DFT results

With r²SCANh, we obtain for MgCdSeTe [R3m] (at 1 GPa) a calculated smallest direct gap of 2.050 eV.
With HSE, we obtain for Cd5HgZn2Te8 [P3m1] a calculated smallest direct gap of 1.152 eV.
With HSEsol, we obtain for TiMnRhSn [F-43m] a calculated smallest direct gap of 1.292 eV.
With WC, we obtain for ordered In₀.₂₅Al₀.₇₅P [P3m1, No. 156] (applied [0001]–[11̄00] shear of +4.5%) a calculated smallest direct gap of 1.608 eV.
Calculations on Ag2ZnSnS4 [I-42m] (+0.5% biaxial strain in the (001) plane) with HSE yield a calculated smallest direct gap of 1.382 eV, an energy relative to the unstrained cell of 0.226 meV/atom and a mean in-plane stress, positive in tension of 0.310 GPa.
Calculations on HgBe₄STe₄ [R3m, No. 160] with HSEsol yield a calculated smallest direct gap of 1.167 eV and a hole mass (harmonic mean over directions) of 0.350 m_e.
With HSEsol, we obtain for HfZrPtSe6 [P3m1] (+2.25% shear strain between [11-20] and [1-100]) a calculated smallest direct gap of 1.288 eV.
Calculations on AgSnGaF6 [P3] with RS-DDH yield a calculated smallest direct gap of 6.591 eV.
With HISS+SOC, we obtain for Pt₂Cu₂AsPS₄ [Cm, No. 8] (at 8 GPa) a calculated smallest direct gap of 1.869 eV.
With HSE, we obtain for ScGaO₃ [R3̄, No. 148] a calculated smallest direct gap of 6.288 eV.
With rVV10, we obtain for SrPb₂O₂I₂ [C2/m, No. 12] (+3% biaxial strain parallel to (001), zero out-of-plane strain) a calculated smallest direct gap of 2.371 eV.
Calculations on CsCd₄P₂As [P4/mmm, No. 123] (using the CsMg₄P₂As cell parameters) with HSE yield a calculated smallest direct gap of 1.191 eV.